DFT results

In-Ga-Zn oxide (amorphous, 2:1:1 metal atomic ratio), In atom (bonded to 6 O; 3.15 Å from the defect) at interstitial H (charge -1; as H on metal; nearest metals Zn at 1.7 Å, In at 2.0 Å, Ga at 2.7 Å, In at 3.2 Å and In at 3.3 Å) by HSE06 on r2SCAN geometries (remark: such values missed their lab check, which had only other elements; a learned potential made the glass; usually not the lowest form at this charge) -> ¹¹⁵In nuclear quadrupole coupling constant (C_Q) 218 MHz
amorphous InGaZnO4 with a low mass density of 4.75 g cm⁻³, In atom (bonded to 5 O; 3.77 Å from the defect) at an O vacancy (charge 0; the missing O was bonded to 2 In and 1 Ga; nearest metals In at 1.7 Å, Ga at 1.7 Å, In at 1.8 Å, Zn at 3.4 Å and In at 3.8 Å) by HSE06 on r2SCAN geometries (remark: such values missed their lab check, which had only other elements; a learned potential made the glass) -> ¹¹⁵In nuclear quadrupole coupling constant (C_Q) -45 MHz
In-Ga-O in the amorphous phase (In:Ga at. ratio 1:5), In atom (bonded to 6 O; 3.26 Å from the defect) at an O vacancy (charge +2; the missing O was bonded to 2 In and 2 Ga; nearest metals Ga at 2.0 Å, In at 2.4 Å, In at 3.0 Å, Ga at 3.1 Å and In at 3.3 Å) by LAK on r2SCAN geometries (remark: such values missed their lab check, which had only other elements; a learned potential made the glass; includes a lasting rearrangement of the glass) -> ¹¹⁵In nuclear quadrupole coupling constant (C_Q) -349 MHz
In-Ga-Zn oxide (amorphous, 4:1:1 metal atomic ratio), In atom (bonded to 6 O; 3.60 Å from the defect) at interstitial H (charge -1; as H on metal; nearest metals In at 1.7 Å, In at 2.1 Å, In at 3.1 Å, Ga at 3.2 Å and Ga at 3.4 Å) by LAK on r2SCAN geometries (remark: such values missed their lab check, which had only other elements; a learned potential made the glass; usually not the lowest form at this charge) -> ¹¹⁵In nuclear quadrupole coupling constant (C_Q) -139 MHz
In-Ga-O in the amorphous phase (In:Ga at. ratio 1:2), In atom (bonded to 6 O; 3.66 Å from the defect) at an O vacancy holding one H (charge +1; as H on metal; the missing O was bonded to 2 In and 1 Ga; nearest metals Ga at 1.9 Å, In at 2.2 Å, In at 2.4 Å, Ga at 3.0 Å and Ga at 3.4 Å) by r²SCAN (remark: such values missed their lab check, which had only other elements; a learned potential made the glass; the sign means little, as η is near 1) -> ¹¹⁵In nuclear quadrupole coupling constant (C_Q) 134 MHz, ηQ 0.97
glassy In2O3, In atom (bonded to 6 O at 2.08 to 2.46 Å), defect-free, melt-quenched sample 2 by LAK on r2SCAN geometries (remark: such values missed their lab check, which had only other elements; a learned potential made the glass) -> ¹¹⁵In nuclear quadrupole coupling constant (C_Q) 171 MHz
In-Ga-O in the amorphous phase (In:Ga at. ratio 1:1), In atom (with a share of the trapped electrons; neighbours O at 2.12, 2.16, 2.20 and 2.24 Å; nearest metal In at 2.87 Å; 2.98 Å from the defect) at interstitial H (charge -1; as a hydroxyl; nearest metals In at 2.7 Å, In at 2.7 Å, Ga at 2.9 Å, In at 3.0 Å and In at 3.0 Å) by HSE06 on r2SCAN geometries (remark: such values missed their lab check, which had only other elements; a learned potential made the glass; metals trap two of the electrons, and in HSE06 such forms are almost never as stable as charge +1) -> ¹¹⁵In nuclear quadrupole coupling constant (C_Q) 171 MHz, ηQ 0.25
In-Ga-Zn oxide (amorphous, 5:1:3 metal atomic ratio), In atom (bonded to 5 O; 3.00 Å from the defect) at interstitial H (charge -1; as a hydroxyl; nearest metals Zn at 2.7 Å, In at 2.8 Å, In at 2.8 Å, In at 2.8 Å and Zn at 2.9 Å) by r²SCAN (remark: such values missed their lab check, which had only other elements; a learned potential made the glass; it may ionize in a larger cell; metals trap two of the electrons, and in HSE06 such forms are almost never as stable as charge +1; includes a lasting rearrangement of the glass) -> ¹¹⁵In nuclear quadrupole coupling constant (C_Q) -162 MHz, ηQ 0.52
In-Ga-Zn oxide (amorphous, 10:1:1 metal atomic ratio), In atom (bonded to 5 O; 3.22 Å from the defect) at an O vacancy (charge 0; the missing O was bonded to 2 In and 1 Ga; nearest metals Ga at 1.8 Å, In at 2.1 Å, In at 2.6 Å, In at 3.1 Å and In at 3.2 Å) by r²SCAN (remark: such values missed their lab check, which had only other elements; a learned potential made the glass; it may ionize in a larger cell) -> ¹¹⁵In nuclear quadrupole coupling constant (C_Q) -299 MHz, ηQ 0.82
In-Ga-Zn oxide (amorphous, 3:1:1 metal atomic ratio), In atom (bonded to 6 O at 2.11 to 2.39 Å), defect-free, melt-quenched sample 4 by HSE06 on r2SCAN geometries (remark: such values missed their lab check, which had only other elements; a learned potential made the glass) -> ¹¹⁵In nuclear quadrupole coupling constant (C_Q) 262 MHz
amorphous In-Ga oxide (In:Ga = 3:1), In atom (bonded to 6 O at 2.10 to 2.51 Å), defect-free, quenched sample 4 by LAK on r2SCAN geometries (remark: such values missed their lab check, which had only other elements; a learned potential made the glass; the sign means little, as η is near 1) -> ¹¹⁵In nuclear quadrupole coupling constant (C_Q) -162 MHz